Calculated properties

Calculations on MnB4O7 (Cmcm) with r2SCAN meta-GGA yield a formation energy from the elements of -2.48 eV per atom.